Calculated properties

[LAK on r2SCAN geometries] InGaZnO₄ (amorphous, quench rate = 3 K/ps), Zn atom (bonded to 4 O; 3.55 Å from the defect) at an O vacancy (charge 0; the missing O was bonded to 2 Ga and 1 Zn; nearest metals Ga at 1.4 Å, Zn at 1.4 Å, Ga at 2.1 Å, Zn at 3.5 Å and Zn at 3.6 Å) (remark: such values missed their lab check; a learned potential made the glass): QCC C_Q for Zn-67 = 26.9 MHz